Simulation summary

According to r2SCAN, intermetallic HfRh3 in Pm-3m has an elastic modulus c11 of 356 GPa, an elastic modulus c12 of 182 GPa and an elastic modulus c44 of 161 GPa.
According to r²SCAN+rVV10, C18H28N2O2 in P-1 has an elastic modulus c11 of 19.1 GPa, an elastic modulus c12 of 11.4 GPa, an elastic modulus c13 of 9.4 GPa, an elastic modulus c22 of 17.9 GPa, an elastic modulus c23 of 10.2 GPa and an elastic modulus c33 of 21.2 GPa.